Li$_{2}$ZnO$_{2}$ (#137) by r2SCANh -> formation energy from the elements -1.8 eV/atom